Ga3SSe2 in P3m1, #156 by r²SCAN -> formation energy from the elements -0.7 eV/atom
C2N2NiSr in I4_1/amd, #141 by r²SCAN -> formation energy from the elements -0.2 eV/atom
Ca5CdSn3 in P6_3/mcm, #193 by r²SCAN -> formation energy from the elements -0.6 eV/atom
HK3P2Zn in Cm, #8 by r²SCAN -> formation energy from the elements -0.4 eV/atom
TlMnCl4 in R-3 by r²SCAN -> formation energy from the elements -1.3 eV/atom
Hf4TiN4Cl in P-3m1, no spin by GGA-PBE -> formation energy from the elements -1.6 eV/atom
Co3Rb2Se4 in Ibam, #72 by r2SCAN+rVV10 -> formation energy from the elements -0.7 eV/atom
Bi2Br7Cs in P-1, #2 by HSEsol -> formation energy from the elements -1.0 eV/atom
BaS2Sn in P2_1/c, #14 by r2SCAN+rVV10 -> formation energy from the elements -1.5 eV/atom
B2MnO4 in I4_122, #98 by r2SCAN+U+rVV10 -> formation energy from the elements -2.3 eV/atom
ClF3O in P2_1/m, #11 by r2SCAN+rVV10 -> formation energy from the elements -0.6 eV/atom
GdLu3O6 in R3, #146 by GGA-PBE -> formation energy from the elements -3.5 eV/atom
Ge3LaRu in I4mm, #107 by GGA-PBE -> formation energy from the elements -0.6 eV/atom
In2IrO6 in P4_2/mnm, #136 by r²SCAN -> formation energy from the elements -1.3 eV/atom
Yb3SbN in Pm-3m by GGA-PBE -> formation energy from the elements -1.1 eV/atom
Tl2CuMoF6 in Fm-3m by r2SCAN+U -> formation energy from the elements -2.1 eV/atom
CrF2O2Sc in I4_1md, #109 by r²SCAN -> formation energy from the elements -3.3 eV/atom
Bi2Cs2LiY in Ibam, #72 by r2SCAN+rVV10 -> formation energy from the elements -0.8 eV/atom
LiS2Sc in I-42d, #122 by HSE -> formation energy from the elements -1.8 eV/atom
AlBrTe in Pnma, #62 by r2SCAN+D4 -> formation energy from the elements -0.9 eV/atom
K4O3Rb2 in C2/m, #12 by r²SCAN -> formation energy from the elements -1.1 eV/atom
La3Sb4U2 in P6_3/mcm, #193 by r2SCAN+rVV10 -> formation energy from the elements -1.0 eV/atom
Hf4TaNb3O18 in P1 by r2SCAN+rVV10 -> formation energy from the elements -3.4 eV/atom
GdSbTe2Tl4 in I4/mcm, #140 by r²SCAN -> formation energy from the elements -0.5 eV/atom
H4I3N in R3m, #160 by r2SCAN+D4 -> formation energy from the elements -0.4 eV/atom; vs observed: H4I3N (orthorhombic, Pnma): formation enthalpy -216 kJ/mol, or -0.28 eV/atom
Cu3Ga3S8Zn2 in P222, #16 by r²SCAN -> formation energy from the elements -0.8 eV/atom
CdLa2Sn2 in P4/m, #83 by GGA-PBEsol -> formation energy from the elements -0.6 eV/atom
EuRe2Si2 in I4/mmm, #139 by r²SCAN -> formation energy from the elements -0.4 eV/atom
Br6FeNb in C2, #5 by r2SCAN+U -> formation energy from the elements -1.0 eV/atom
Ge3MnRe in Pnc2, #30 by r²SCAN -> formation energy from the elements 0.0 eV/atom
montroseite HO2V by r2SCAN+U+rVV10 -> formation energy from the elements -2.0 eV/atom
PrMn2As3O12 in P3 by r²SCAN -> formation energy from the elements -1.9 eV/atom